Relaxed structures from a DFT study of these cases:
- an O vacancy with added N near the interface of Al2O3 on As-terminated In0.5Ga0.5As(001)
- an O vacancy near the interface of Al2O3 on As-terminated In0.5Ga0.5As(001)

They can include metastable forms and reference structures, such as a clean host or a free molecule. Learned potentials proposed many of the starting structures, and made any amorphous part.

A periodic cell (Al58As56Ga24H4In24NO80, charge -1), relaxed in r2SCAN:
247
Lattice="11.849 0 0 0 11.7451 0 -0.5169 -0.4714 31.2563" pbc="T T T"
As 7.987 2.15 0.087
As 4.199 4.772 0.231
As 0.869 0.694 0.265
As 8.08 7.809 0.256
As 10.606 4.855 0.392
As 0.638 6.525 0.382
H 5.288 5.809 0.453
As 9.603 9.744 0.606
As 3.439 9.38 0.731
In 11.78 2.779 1.536
In 5.748 2.953 1.583
In 5.772 8.755 1.598
Ga 8.53 0.05 1.683
Ga 2.613 11.499 1.662
Ga 2.583 5.763 1.828
In 11.719 8.597 1.813
Ga 8.999 5.955 1.859
As 4.114 1.348 2.979
As 10.055 1.419 3.091
As 7.371 4.415 3.083
As 4.15 7.196 3.182
As 7.262 10.224 3.192
As 1.408 4.149 3.254
As 1.346 10.128 3.314
As 10.127 7.339 3.479
In 5.632 -0.057 4.608
Ga 2.836 2.752 4.627
Ga 8.662 2.849 4.557
In 11.538 11.626 4.643
In 5.689 5.704 4.653
In 11.693 5.663 4.721
Ga 2.778 8.645 4.665
Ga 8.638 8.773 4.744
As 1.406 1.302 6.074
As 7.298 1.372 6.062
As 4.15 4.203 6.145
As 10.009 4.244 6.124
As 1.425 7.182 6.146
As 7.271 7.221 6.117
As 4.101 10.171 6.113
As 10.014 10.187 6.196
In 11.66 2.776 7.543
Ga 8.637 -0.086 7.575
In 5.741 2.773 7.628
Ga 2.771 5.699 7.564
Ga 8.656 5.751 7.569
In 5.692 8.697 7.58
In 11.641 8.652 7.593
Ga 2.731 11.6 7.593
As 10.048 1.328 9.017
As 1.389 4.259 9.022
As 4.12 7.172 9.016
As 7.295 10.166 9.036
As 4.115 1.309 9.081
As 7.317 4.286 9.072
As 10.021 7.192 9.066
As 1.384 10.123 9.073
In 11.611 -0.147 10.515
Ga 2.749 2.819 10.501
Ga 8.711 2.792 10.476
In 5.683 5.738 10.534
In 11.615 5.678 10.509
Ga 2.763 8.607 10.486
Ga 8.636 8.686 10.506
In 5.727 -0.151 10.556
As 1.356 1.376 11.937
As 1.391 7.131 11.948
As 4.158 10.035 11.946
As 7.358 1.363 11.967
As 10.06 4.175 11.999
As 4.109 4.257 12.024
As 7.27 7.21 11.992
As 9.989 10.153 11.981
Ga 2.771 -0.154 13.235
In 11.597 8.6 13.334
Ga 8.62 5.648 13.355
Ga 8.686 -0.075 13.489
In 5.788 2.823 13.465
Ga 2.708 5.694 13.5
In -0.202 2.749 13.566
In 5.723 8.65 13.573
As 1.311 10.224 14.621
As 4.208 1.172 14.702
As 10.013 7.066 14.741
As 7.32 4.31 14.989
As 4.004 7.201 14.995
As 7.354 10.222 14.959
As 10.069 1.299 15.114
As 1.418 4.176 15.067
Ga 8.878 8.7 16.188
Ga 2.667 8.95 16.18
Ga 2.927 2.502 16.279
In 11.504 5.657 16.373
In 5.621 -0.177 16.482
Ga 8.645 2.826 16.527
In 5.57 5.677 16.475
In -0.165 11.388 16.452
As 0.689 7.884 17.385
As 7.093 7.575 17.535
As 2.037 0.541 17.745
As 4.556 3.588 17.697
As 10.624 9.399 17.841
H 8.352 0.289 17.909
As 3.68 10.404 17.896
As 7.248 1.341 17.966
As 9.956 4.408 18.068
H 1.087 7.666 18.831
Al 8.469 6.221 18.997
Al 3.047 4.019 19.438
O 0.051 2.072 19.779
Al -0.234 3.864 19.87
O 1.405 4.753 19.854
Al 6.402 7.93 19.886
O 9.753 11.367 19.866
Al 1.614 1.178 20.08
O 6.868 9.599 20.186
Al 10.438 1.112 20.337
O 9.119 2.318 20.341
N 7.072 6.233 20.342
O 9.568 6.808 20.311
O 2.867 2.489 20.384
O 4.717 0.461 20.499
O 3.856 5.212 20.55
Al 7.474 1.688 20.571
Al 8.468 10.477 20.593
Al 5.735 10.888 20.867
O 6.11 2.802 21.013
Al 2.248 5.893 21.046
O 7.309 -0.001 21.134
Al 4.489 2.037 21.071
O 5.049 7.643 21.065
Al 5.437 5.861 21.188
O 1.193 0.025 21.311
O 2.434 7.588 21.397
O 10.945 4.089 21.498
Al 8.431 6.016 21.589
Al 10.391 7.754 21.567
O -0.127 8.969 21.752
O 9.241 9.421 21.788
O 0.043 6.517 21.92
O 8.358 4.355 22.015
O 10.599 1.288 22.079
Al 9.505 2.975 22.061
Al 3.845 8.488 22.121
O 4.679 10.104 22.108
Al 0.714 10.452 22.29
Al 6.801 3.587 22.527
Al 1.053 7.866 22.543
O 7.959 2.07 22.581
O 2.095 5.17 22.636
O 4.084 2.636 22.713
Al 0.208 4.88 22.722
O 5.934 5.159 22.702
O 9.295 6.951 22.821
O 0.982 3.083 22.865
O 2.044 9.464 23.006
Al 2.639 3.557 23.074
Al -0.271 1.994 23.284
Al 9.671 10.038 23.372
O 5.938 0.648 23.744
O 11.315 10.688 23.694
Al 4.75 10.969 23.688
O 3.904 7.769 23.791
Al 7.644 1.04 23.941
O 10.188 2.945 23.859
O 8.505 11.24 24.007
O 3.586 0.554 24.271
Al 4.775 1.961 24.314
O 6.311 3.224 24.281
O 0.968 7.631 24.313
O -0.333 5.141 24.442
O 6.025 9.84 24.395
O 8.955 8.869 24.544
O 0.572 1.253 24.622
Al 8.791 6.993 24.575
O 8.513 5.146 24.672
O 6.904 6.915 24.717
Al 2.471 8.686 24.693
O 2.852 3.393 24.838
Al 6.638 5.022 24.861
Al 5.173 7.195 24.888
Al 7.656 9.951 24.939
Al 10.005 4.302 24.977
O 3.72 10 24.954
Al -0.027 -0.274 25.207
O 4.811 5.5 25.271
Al 0.319 6.444 25.536
Al 1.584 2.333 25.615
O 8.014 1.573 25.657
Al 3.059 -0.267 25.785
O 10.191 6.951 25.839
Al 3.346 4.765 25.905
O 1.37 10.714 25.905
O 4.994 2.07 26.139
O 2.064 5.911 26.077
Al 5.267 9.81 26.06
O 10.573 0.273 26.363
Al 6.665 2.557 26.388
O 5.084 8.099 26.424
O 2.199 8.462 26.446
O 9.784 3.507 26.539
O 2.535 1.228 26.583
Al 9.549 1.746 26.581
O 0.669 3.307 26.627
O 6.763 4.318 26.564
O 7.08 10.062 26.579
O 4.467 11.112 26.957
O 11.149 9.383 27.299
O 0.246 6.821 27.445
Al 10.365 7.764 27.45
Al 1.145 9.614 27.431
Al 3.738 2.096 27.522
O 3.487 3.871 27.464
Al 2.108 7.041 27.583
Al 10.755 11.029 27.901
O 6.985 2.091 28.118
Al 5.119 7.646 28.137
O 8.601 8.383 28.128
Al 6.701 4.936 28.187
Al 7.802 9.965 28.171
Al 1.008 3.541 28.296
O 3.767 6.527 28.315
O 9.452 1.907 28.387
Al 9.642 3.731 28.359
O 6.564 6.678 28.45
O 0.583 11.212 28.393
O 9.11 11.136 28.508
O 8.371 4.926 28.745
Al 4.836 11.236 28.703
O 11.259 4.185 28.822
O 1.815 8.567 28.779
O 4.612 1.364 28.881
O 1.915 2.169 28.934
O 1.702 5.162 28.852
O 4.735 9.19 28.917
O 6.664 11.147 28.945
Al 8.016 0.829 29.011
Al 3.558 4.86 29.01
O 10.195 6.782 28.971
O 5.449 4.131 29.135
Al -0.077 5.891 29.113
Al 8.379 6.831 29.136
O 3.092 11.122 29.344
Al 1.641 0.495 29.466
Al 5.871 2.425 29.504
Al 3.095 9.361 29.706
H 9.479 9.497 30.422

A periodic cell (Al58As56Ga24H4In24NO80, charge +1), relaxed in HSE06:
247
Lattice="11.849 0 0 0 11.7451 0 -0.5169 -0.4714 31.2563" pbc="T T T"
As 0.946 0.701 0.219
As 4.143 4.671 0.173
As 7.974 2.089 0.256
As 8.125 7.707 0.269
As 10.624 4.731 0.371
H 5.243 5.69 0.433
As 0.624 6.411 0.495
As 3.473 9.286 0.61
As 9.605 9.647 0.665
In 11.792 2.683 1.575
In 5.79 8.67 1.554
Ga 2.65 11.393 1.6
In 5.707 2.86 1.674
Ga 8.995 5.844 1.839
Ga 8.525 11.695 1.751
Ga 2.606 5.633 1.883
In 11.677 8.513 1.898
As 4.113 1.209 3.017
As 10.09 1.302 3.127
As 7.371 4.322 3.112
As 4.182 7.105 3.162
As 7.26 10.09 3.216
As 1.411 4.031 3.299
As 1.391 10.036 3.296
As 10.127 7.172 3.513
Ga 8.675 2.727 4.585
Ga 2.836 2.612 4.674
In 5.691 5.614 4.681
Ga 2.8 8.528 4.671
In 11.578 11.498 4.669
In 5.65 11.553 4.651
In 11.706 5.536 4.785
Ga 8.641 8.629 4.774
As 1.418 1.159 6.133
As 7.323 1.234 6.095
As 4.174 4.076 6.167
As 10.028 4.1 6.175
As 1.454 7.058 6.178
As 7.28 7.084 6.17
As 4.133 10.018 6.154
As 10.047 10.045 6.211
In 11.668 2.626 7.603
Ga 2.787 5.551 7.607
Ga 8.661 5.597 7.619
In 5.713 8.547 7.649
In 11.664 8.514 7.626
Ga 2.753 11.436 7.634
Ga 8.669 11.511 7.61
In 5.754 2.627 7.653
As 4.152 1.135 9.114
As 10.077 1.162 9.09
As 1.41 4.095 9.083
As 7.331 4.107 9.13
As 4.147 7.003 9.083
As 10.046 7.045 9.096
As 1.408 9.963 9.129
As 7.336 10.015 9.093
Ga 2.77 2.611 10.543
In 11.611 5.52 10.537
Ga 2.781 8.436 10.548
Ga 8.718 2.61 10.552
In 5.69 5.535 10.594
Ga 8.695 8.54 10.562
In 5.748 11.42 10.607
In 11.651 11.438 10.582
As 1.399 1.181 12.04
As 1.376 6.958 11.993
As 7.298 7.045 12.006
As 4.192 9.859 12.021
As 7.38 1.147 12.066
As 4.14 4.006 12.086
As 10.084 4.011 12.059
As 10.08 9.974 12.087
Ga 8.644 5.516 13.373
Ga 2.815 11.384 13.358
Ga 2.658 5.431 13.464
In -0.128 8.475 13.483
In -0.183 2.578 13.619
In 5.787 2.557 13.573
In 5.753 8.428 13.605
Ga 8.75 11.469 13.581
As 10.053 6.903 14.809
As 4.2 0.952 14.903
As 3.971 6.911 14.907
As 1.452 10.038 14.876
As 7.314 4.188 15.008
As 7.395 9.966 15.059
As 10.117 1.147 15.203
As 1.404 4.002 15.158
Ga 2.834 8.595 16.337
Ga 9.036 8.57 16.265
Ga 2.762 2.24 16.445
In 5.373 5.326 16.405
Ga 8.667 2.762 16.494
In 11.557 5.569 16.455
In 5.604 11.206 16.59
In -0.065 11.341 16.642
As 0.734 7.758 17.528
As 6.512 7.37 17.673
H 8.415 0.221 17.842
As 7.278 1.225 17.837
As 4.483 3.308 17.818
As 2.11 0.356 17.876
As 4.622 9.154 18.044
As 10.688 9.281 17.963
As 9.912 4.508 18.226
H 1.06 7.465 18.977
Al 2.953 4.066 19.41
N 6.752 6.369 19.443
O 9.707 -0.162 19.737
O 1.364 4.784 19.717
Al -0.2 3.862 19.848
Al 8.558 5.924 19.837
O 0.014 2.081 19.953
Al 1.565 1.143 20.089
O 6.963 9.826 20.111
Al 7.489 1.85 20.236
Al 6.952 8.091 20.203
O 4.619 0.49 20.253
O 3.784 5.354 20.419
Al 10.439 1.159 20.513
O 9.162 2.43 20.513
O 8.758 7.67 20.465
Al 8.407 10.818 20.515
Al 4.509 2.125 20.63
O 2.727 2.59 20.574
O 6.127 2.922 20.645
Al 5.426 5.982 20.727
Al 5.704 11.022 20.734
Al 2.117 5.986 20.995
O 7.219 0.29 21.059
O 5.485 7.716 21.239
O 1.139 0.015 21.331
O 2.65 7.648 21.409
O 8.668 5.119 21.463
O 11.116 4.035 21.559
O 0.401 6.523 21.595
Al 9.883 8.372 21.709
O -0.282 9.015 21.873
O 9.145 9.99 21.887
Al 9.322 3.499 21.96
O 4.76 10.211 22.046
Al 4.099 8.506 22.072
O 6.231 5.293 22.223
O 10.512 0.844 22.288
O 4.405 2.808 22.399
Al 6.155 3.493 22.385
O 2.009 4.883 22.435
Al 1.107 7.97 22.4
Al 0.668 10.522 22.402
O 7.783 2.71 22.594
Al 0.21 5.105 22.611
Al 2.724 3.324 22.731
Al 7.905 6.024 22.861
O 9.291 7.262 22.988
O 1.979 9.514 23.021
Al 9.746 10.972 23.234
Al 11.408 1.973 23.328
O 1.228 2.584 23.288
O 10.093 3.135 23.626
Al 4.805 11.132 23.617
O 5.899 0.898 23.72
O 4.088 7.858 23.749
O 11.418 10.834 23.838
O 8.479 0.149 24.013
Al 7.486 1.619 23.967
O 3.551 0.656 24.122
O 1.24 7.426 24.095
O 6.091 3.322 24.236
O 7.078 7.163 24.195
O 8.309 4.973 24.321
O -0.386 5.282 24.298
Al 4.655 2.084 24.419
O 6.14 10.163 24.39
O 9.04 9.544 24.508
O 3.238 3.421 24.58
Al 8.799 7.817 24.619
Al 2.588 8.693 24.585
Al 5.39 7.299 24.782
Al 9.959 4.414 24.869
O 3.775 10.103 24.857
O -0.014 1.516 24.991
Al 7.727 10.575 24.971
Al 6.685 4.747 25.088
Al 1.538 2.51 25.191
O 5.119 5.595 25.254
Al 0.828 6.196 25.319
Al -0.112 -0.165 25.408
Al 3.034 -0.169 25.676
O 7.893 1.799 25.772
Al 3.605 4.725 25.799
O 2.488 6.016 25.931
O 1.374 10.852 25.929
O 9.574 7.083 25.953
Al 5.333 9.964 26.006
O 4.958 2.108 26.236
O 1.01 3.803 26.223
O 2.469 1.428 26.27
O 5.344 8.203 26.309
O 2.244 8.549 26.328
O 9.864 3.566 26.415
O 10.332 0.159 26.476
Al 9.522 1.782 26.578
O 7.131 10.35 26.603
O 6.834 4.202 26.729
Al 6.568 2.44 26.765
O 0.307 6.815 26.9
O 4.43 11.236 26.879
Al 10.595 7.653 27.244
O 11.155 9.355 27.263
Al 1.147 9.66 27.345
O 3.514 3.959 27.439
Al 3.512 2.141 27.531
Al 2.157 7.086 27.476
Al 1.133 3.753 27.963
Al 5.221 7.714 28.041
Al 10.643 10.932 27.986
O 3.848 6.624 28.246
O 9.378 2.034 28.342
Al 9.707 3.804 28.292
Al 6.772 4.948 28.33
Al 7.711 10.107 28.267
O 6.908 2.124 28.428
O 6.604 6.679 28.405
O 8.421 8.554 28.393
O 0.489 11.232 28.354
Al 4.767 -0.428 28.645
O 1.868 2.221 28.614
O 11.373 4.195 28.648
O 8.479 5.011 28.736
O 1.699 5.393 28.691
O 1.786 8.547 28.656
O 9.067 11.209 28.716
O 10.362 6.846 28.83
O 4.724 9.256 28.766
O 4.47 1.438 28.885
Al 3.635 4.984 28.968
O 6.562 11.266 29.004
Al 8.455 6.942 29.096
Al 8.006 0.894 29.198
O 5.443 4.199 29.199
O 3.006 11.125 29.208
Al -0.066 5.814 29.326
Al 1.576 0.542 29.356
Al 3.085 9.355 29.584
Al 5.674 2.456 29.704
H 9.515 9.397 30.496

A periodic cell (Al58As56Ga24H4In24NO80, charge +1), relaxed in HSE06:
247
Lattice="11.849 0 0 0 11.7451 0 -0.5169 -0.4714 31.2563" pbc="T T T"
As 0.947 0.698 0.231
As 7.979 2.103 0.245
As 4.15 4.675 0.171
As 8.128 7.708 0.275
As 10.625 4.729 0.369
H 5.248 5.696 0.427
As 0.624 6.41 0.485
As 3.484 9.29 0.623
As 9.612 9.647 0.663
In 11.796 2.687 1.575
In 5.801 8.671 1.557
Ga 2.659 11.397 1.606
In 5.717 2.861 1.666
Ga 8.534 11.698 1.742
Ga 9.003 5.84 1.841
Ga 2.609 5.636 1.874
In 11.687 8.511 1.892
As 4.127 1.21 3.014
As 10.097 1.301 3.123
As 7.38 4.319 3.11
As 4.191 7.101 3.156
As 7.275 10.091 3.213
As 1.423 4.031 3.293
As 1.4 10.031 3.294
As 10.14 7.171 3.509
Ga 8.685 2.724 4.582
In 5.665 11.551 4.645
Ga 2.849 2.611 4.667
In 5.701 5.611 4.675
Ga 2.812 8.523 4.665
In 11.588 11.496 4.661
In 11.719 5.535 4.779
Ga 8.655 8.628 4.769
As 1.434 1.152 6.122
As 7.339 1.227 6.092
As 4.151 10.011 6.144
As 4.19 4.068 6.16
As 10.044 4.094 6.167
As 1.471 7.05 6.172
As 7.297 7.077 6.16
As 10.065 10.04 6.204
In 5.771 2.621 7.646
In 11.686 2.619 7.591
Ga 2.804 5.541 7.599
Ga 8.68 5.591 7.609
In 5.732 8.538 7.637
In 11.683 8.508 7.618
Ga 2.772 11.428 7.619
Ga 8.691 11.505 7.602
As 4.172 1.121 9.101
As 10.101 1.154 9.081
As 1.43 4.082 9.073
As 7.352 4.099 9.12
As 4.17 6.991 9.071
As 10.07 7.035 9.086
As 1.433 9.953 9.118
As 7.364 9.999 9.078
Ga 2.79 2.594 10.529
Ga 8.742 2.604 10.539
In 11.634 5.509 10.525
Ga 2.804 8.422 10.534
In 5.712 5.526 10.584
Ga 8.723 8.528 10.553
In -0.167 11.43 10.569
In 5.778 11.406 10.583
As 7.41 1.128 12.041
As 1.428 1.165 12.037
As 10.109 4.002 12.047
As 1.406 6.941 11.982
As 7.326 7.029 11.996
As 4.229 9.842 11.998
As 4.163 3.985 12.066
As 10.116 9.963 12.07
Ga 2.861 11.363 13.336
Ga 2.676 5.398 13.447
Ga 8.669 5.501 13.371
In 5.813 2.53 13.543
In -0.101 8.457 13.469
In -0.163 2.568 13.608
In 5.789 8.422 13.588
Ga 8.793 11.466 13.558
As 10.083 6.893 14.799
As 1.505 10.015 14.848
As 4.221 0.946 14.896
As 4.034 6.849 14.881
As 7.349 4.131 14.982
As 7.45 9.954 15.023
As 10.139 1.142 15.189
As 1.421 3.99 15.153
Ga 2.783 8.455 16.27
Ga 9.071 8.553 16.273
Ga 2.763 2.218 16.443
In 5.408 5.232 16.391
Ga 8.722 2.77 16.524
In 11.535 5.517 16.462
In 5.727 11.272 16.54
In -0.028 11.33 16.589
As 6.712 7.233 17.546
As 0.724 7.724 17.524
As 4.457 3.29 17.844
As 4.831 9.022 17.8
H 8.452 0.231 17.881
As 2.117 0.347 17.872
As 7.317 1.233 17.872
As 10.734 9.317 17.931
As 9.853 4.49 18.207
H 1.1 7.489 18.968
Al 2.902 4.078 19.406
N 6.753 6.62 19.501
O 1.302 4.779 19.716
O 9.658 -0.198 19.758
Al -0.258 3.833 19.835
Al 6.089 8.356 19.832
Al 8.596 6.094 19.866
O -0.02 2.05 19.951
Al 1.549 1.144 20.082
O 9.391 7.561 20.238
O 6.859 9.861 20.188
O 4.651 0.53 20.265
Al 7.479 1.849 20.29
O 3.73 5.358 20.409
Al 10.403 1.128 20.522
O 9.152 2.421 20.527
Al 4.489 2.17 20.604
O 2.696 2.596 20.551
O 6.119 2.944 20.649
Al 8.385 10.746 20.56
Al 5.354 6.043 20.753
Al 5.717 11.121 20.885
Al 2.034 5.977 20.994
O 7.262 0.296 21.148
O 5.106 7.774 21.172
O 1.202 0.015 21.346
O 8.603 5.134 21.442
O 2.505 7.638 21.399
O 11.075 4.019 21.549
Al 9.983 8.309 21.646
O 0.311 6.503 21.662
Al 9.287 3.53 21.946
O -0.23 9.051 21.905
O 9.17 9.918 21.89
Al 3.833 8.62 22.149
O 4.7 10.269 22.098
O 6.177 5.35 22.212
O 10.523 0.808 22.289
O 4.372 2.836 22.383
Al 6.123 3.534 22.383
O 1.966 4.883 22.438
Al 1.049 7.937 22.438
Al 0.724 10.522 22.41
O 7.751 2.733 22.591
Al 0.162 5.061 22.629
Al 2.696 3.335 22.743
Al 7.876 6.05 22.839
O 9.235 7.285 22.956
O 2.088 9.491 22.982
Al 9.761 10.903 23.238
Al 11.379 1.962 23.328
O 1.195 2.595 23.295
O 10.068 3.136 23.618
O 5.886 0.924 23.716
Al 4.784 11.157 23.667
O 4.021 7.861 23.784
O 11.452 10.815 23.846
Al 7.498 1.597 23.934
O 8.492 0.13 23.994
O 3.54 0.677 24.157
O 6.041 3.376 24.223
O 7.041 7.16 24.21
O 1.172 7.503 24.158
O 8.284 4.988 24.303
O 11.438 5.281 24.319
Al 4.644 2.115 24.423
O 6.131 10.195 24.415
O 9.043 9.545 24.528
O 3.207 3.431 24.586
Al 8.78 7.817 24.599
Al 2.572 8.7 24.647
Al 5.351 7.316 24.786
Al 9.922 4.418 24.863
O 3.761 10.116 24.896
O -0.035 1.511 24.995
Al 7.732 10.582 24.984
Al 6.656 4.788 25.078
Al 1.514 2.511 25.203
O 5.079 5.618 25.277
Al 0.776 6.225 25.344
Al -0.118 -0.171 25.415
Al 3.025 -0.155 25.711
O 7.884 1.802 25.743
Al 3.568 4.741 25.804
O 2.441 6.025 25.937
O 9.564 7.094 25.94
O 1.369 10.847 25.945
Al 5.335 9.98 26.034
O 4.945 2.128 26.238
O 0.988 3.794 26.241
O 2.448 1.437 26.295
O 5.332 8.218 26.318
O 9.842 3.571 26.409
O 2.242 8.554 26.382
O 10.319 0.157 26.477
Al 9.513 1.784 26.564
O 7.134 10.359 26.618
Al 6.565 2.456 26.741
O 6.829 4.218 26.712
O 0.274 6.827 26.936
O 4.433 11.258 26.9
Al 10.551 7.673 27.256
O 11.141 9.366 27.282
O 3.494 3.969 27.444
Al 1.132 9.665 27.38
Al 3.505 2.154 27.542
Al 2.132 7.082 27.509
Al 1.12 3.756 27.976
Al 5.205 7.72 28.044
Al 10.633 10.946 27.994
O 9.37 2.035 28.33
Al 9.694 3.807 28.283
Al 6.762 4.957 28.316
O 3.835 6.628 28.253
Al 7.708 10.108 28.28
O 6.9 2.123 28.404
O 6.592 6.688 28.409
O 8.425 8.553 28.386
O 0.479 11.245 28.366
O 1.862 2.232 28.638
O 11.357 4.202 28.649
Al 4.761 -0.418 28.664
O 8.465 5.01 28.735
O 1.686 5.404 28.695
O 1.762 8.549 28.696
O 9.06 11.213 28.728
O 10.334 6.851 28.84
O 4.713 9.261 28.774
O 4.463 1.447 28.895
Al 3.63 4.987 28.972
O 6.556 11.266 29.018
Al 8.44 6.943 29.104
Al 7.999 0.902 29.189
O 5.438 4.203 29.188
O 2.997 11.13 29.218
Al -0.085 5.828 29.312
Al 1.57 0.552 29.37
Al 3.077 9.359 29.598
Al 5.679 2.464 29.692
H 9.522 9.389 30.492

A periodic cell (Al58As56Ga24H4In24NO80, net moment 1 μB), relaxed in HSE06:
247
Lattice="11.849 0 0 0 11.7451 0 -0.5169 -0.4714 31.2563" pbc="T T T"
As 0.936 0.729 0.228
As 7.957 2.088 0.234
As 4.153 4.707 0.193
As 8.121 7.733 0.274
As 10.647 4.806 0.39
H 5.253 5.736 0.403
As 0.651 6.476 0.487
As 3.468 9.329 0.635
As 9.6 9.681 0.653
In 11.806 2.741 1.568
In 5.794 8.712 1.557
Ga 2.658 11.453 1.603
Ga 8.526 -0.006 1.743
In 5.719 2.923 1.672
Ga 2.621 5.699 1.886
Ga 9.007 5.909 1.856
In 11.692 8.583 1.883
As 4.119 1.283 3.014
As 10.092 1.366 3.112
As 7.383 4.388 3.111
As 4.191 7.17 3.173
As 7.257 10.155 3.209
As 1.419 4.1 3.294
As 1.395 10.107 3.297
As 10.143 7.255 3.512
Ga 8.691 2.803 4.581
In 5.661 11.637 4.646
Ga 2.849 2.697 4.674
In 5.713 5.692 4.687
Ga 2.809 8.611 4.672
In 11.59 11.587 4.666
In 11.723 5.619 4.78
Ga 8.655 8.72 4.769
As 1.423 1.258 6.128
As 7.327 1.329 6.088
As 4.137 10.117 6.145
As 4.18 4.17 6.166
As 10.034 4.195 6.164
As 1.458 7.153 6.173
As 7.288 7.189 6.164
As 10.051 10.146 6.207
In 11.681 2.737 7.602
Ga 2.8 5.661 7.607
Ga 8.677 5.71 7.609
In 11.672 8.62 7.623
In 5.723 8.662 7.648
Ga 2.765 11.547 7.629
Ga 8.677 11.619 7.608
In 5.768 2.734 7.653
As 4.157 1.255 9.108
As 10.075 1.287 9.079
As 1.413 4.221 9.075
As 7.334 4.241 9.111
As 4.149 7.129 9.075
As 10.052 7.161 9.091
As 1.413 10.082 9.111
As 7.337 10.139 9.092
Ga 2.787 2.753 10.536
Ga 8.728 2.762 10.538
In 11.627 5.653 10.547
Ga 2.782 8.569 10.546
In 5.708 5.683 10.589
Ga 8.696 8.662 10.561
In 5.763 11.562 10.616
In 11.66 11.565 10.562
As 1.394 1.33 12.003
As 7.374 1.339 12.048
As 1.379 7.106 11.999
As 7.306 7.179 12.018
As 4.2 9.992 12.005
As 4.144 4.174 12.068
As 10.083 4.158 12.058
As 10.084 10.11 12.055
Ga 2.813 11.536 13.31
Ga 8.652 5.656 13.411
Ga 8.771 -0.092 13.518
Ga 2.684 5.604 13.482
In -0.162 8.602 13.489
In -0.168 2.73 13.608
In 5.809 2.782 13.584
In 5.745 8.563 13.619
As 4.162 1.176 14.817
As 1.439 10.193 14.81
As 10.019 7.067 14.856
As 4.018 7.027 14.952
As 7.401 10.185 14.954
As 1.398 4.181 15.136
As 7.328 4.366 15.078
As 10.131 1.291 15.168
Ga 2.842 8.78 16.256
Ga 8.937 8.759 16.28
In 5.633 -0.244 16.448
Ga 2.785 2.46 16.419
Ga 8.731 2.909 16.513
In 11.554 5.714 16.484
In 5.522 5.626 16.623
In -0.052 11.478 16.599
As 6.537 7.951 17.448
As 0.76 7.918 17.486
H 8.44 0.298 17.771
As 2.144 0.511 17.8
As 7.333 1.335 17.801
As 4.546 3.448 17.78
As 10.698 9.437 17.926
As 4.621 9.515 17.883
As 10.006 4.492 18.232
H 1.1 7.639 18.934
Al 3.005 3.985 19.455
N 6.823 6.036 19.617
O 9.636 -0.239 19.741
O 1.4 4.686 19.753
Al -0.161 3.756 19.86
Al 8.586 5.78 19.902
O 0.006 1.969 19.959
Al 6.932 7.879 19.986
Al 1.574 1.061 20.083
Al 7.474 1.76 20.234
O 6.943 9.658 20.155
O 4.56 0.371 20.295
O 8.835 7.559 20.379
Al 10.414 1.062 20.506
O 9.149 2.345 20.519
O 3.801 5.218 20.539
Al 8.356 10.686 20.514
O 2.746 2.507 20.635
Al 4.5 1.984 20.742
O 6.096 2.799 20.701
Al 5.659 10.863 20.68
Al 5.475 5.83 20.796
O 7.162 0.178 20.994
Al 2.13 5.877 21.044
O 5.441 7.593 21.157
O 1.142 -0.103 21.291
O 2.625 7.557 21.421
O 8.74 5 21.545
O 11.151 3.89 21.581
O 0.391 6.418 21.607
Al 9.856 8.272 21.667
O -0.301 8.919 21.86
O 9.137 9.898 21.886
Al 9.335 3.374 21.988
Al 4.12 8.37 22.044
O 4.734 10.09 22.042
O 10.512 0.753 22.282
Al 6.171 3.379 22.434
O 6.237 5.17 22.357
Al 1.083 7.879 22.402
Al 0.646 10.427 22.382
O 4.408 2.684 22.483
O 1.99 4.788 22.494
O 7.79 2.588 22.617
Al 0.192 5.01 22.624
Al 2.716 3.228 22.742
Al 7.911 5.919 22.869
O 9.251 7.195 22.978
O 1.935 9.428 23.042
Al 9.731 10.868 23.233
Al 11.413 1.876 23.325
O 1.241 2.454 23.3
Al 4.792 11.019 23.603
O 5.895 0.784 23.75
O 10.098 3.028 23.651
O 4.08 7.762 23.744
O 11.405 10.748 23.834
O 8.47 0.051 24.018
Al 7.478 1.519 23.995
O 3.542 0.553 24.128
O 1.226 7.33 24.101
O 6.116 3.2 24.29
O 8.32 4.882 24.344
O -0.401 5.192 24.312
O 7.069 7.047 24.25
Al 4.644 1.983 24.426
O 6.124 10.045 24.386
O 9.029 9.455 24.523
O 3.222 3.327 24.605
Al 8.784 7.728 24.618
Al 2.572 8.602 24.574
Al 5.373 7.209 24.791
Al 9.953 4.317 24.875
O 3.76 10.005 24.864
O -0.027 1.428 25.001
Al 7.707 10.479 24.965
Al 6.678 4.69 25.071
Al 1.53 2.416 25.2
O 5.093 5.504 25.259
Al 0.814 6.108 25.325
Al -0.126 -0.254 25.402
Al 3.023 -0.262 25.678
O 7.9 1.706 25.79
Al 3.589 4.638 25.803
O 2.472 5.929 25.945
O 1.358 10.773 25.944
O 9.57 7.008 25.955
Al 5.315 9.875 26.003
O 0.995 3.71 26.232
O 2.46 1.335 26.282
O 4.943 2.018 26.251
O 5.323 8.117 26.321
O 2.224 8.465 26.325
O 9.862 3.483 26.429
O 10.328 0.075 26.485
Al 9.525 1.698 26.588
O 7.108 10.276 26.602
Al 6.561 2.383 26.738
O 6.827 4.145 26.723
O 0.297 6.728 26.914
O 4.417 11.146 26.883
Al 10.587 7.575 27.24
O 11.146 9.274 27.271
Al 1.137 9.58 27.348
O 3.504 3.88 27.448
Al 3.506 2.063 27.53
Al 2.149 7.01 27.475
Al 1.119 3.679 27.969
Al 10.631 10.851 27.989
Al 5.209 7.642 28.052
Al 9.696 3.737 28.285
Al 6.762 4.876 28.327
O 3.836 6.552 28.253
Al 7.692 10.045 28.263
O 9.377 1.963 28.355
O 6.902 2.057 28.403
O 6.592 6.608 28.427
O 8.399 8.493 28.396
O 0.471 11.148 28.379
O 1.857 2.15 28.617
Al 4.756 11.249 28.644
O 11.359 4.127 28.661
O 8.467 4.938 28.745
O 1.69 5.311 28.701
O 1.782 8.473 28.661
O 9.052 11.143 28.713
O 10.341 6.78 28.83
O 4.713 9.183 28.782
O 4.46 1.366 28.894
Al 3.621 4.913 28.968
O 6.55 11.205 29.009
Al 8.44 6.882 29.098
Al 7.999 0.837 29.187
O 5.433 4.125 29.198
O 2.989 11.062 29.198
Al -0.081 5.753 29.324
Al 1.561 0.479 29.352
Al 3.07 9.297 29.586
Al 5.679 2.385 29.681
H 9.497 9.421 30.48
